Simulation summary

crystal	symmetry	case	method	remark	electron band mass [mₑ]
YGaAl$_6$N$_8$	Pm	-	GGA-PBEsol	-	0.28
BiSbS$_3$	-	free-standing 2D crystal	GGA-PBE	-	0.18
Y$_2$InGaO$_6$	R3	at 12 GPa	WC	-	0.35
strontium peroxide	I4/mmm	keeping the BaO$_2$ lattice	r²SCAN	doubtful	0.84
CdHg$_3$Br$_8$	P-42m	-	PBE+D3(BJ)	-	0.26
ZrGeSiO$_6$	P2	-	r²SCAN	-	0.69
neighborite (sodium magnesium fluoride)	-	+3% axial strain in the [100] direction	r²SCAN	-	0.55
SnCSi2O8	C2	at 2 GPa	GGA-PBE	-	0.64
Cs$_4$AsF	R-3m	-	GGA-PBEsol	-	0.19
LiAgCl$_2$	I4$_1$/amd	-	rev-vdW-DF2	-	0.38
CdHgZn$_3$S$_5$	R3m	+1.6% isotropic strain within the (0001) plane	WC	-	0.12
Mg$_3$Zn$_3$SSe$_5$	Cm	+2.25% isotropic strain within the (001) plane	r²SCAN	-	0.17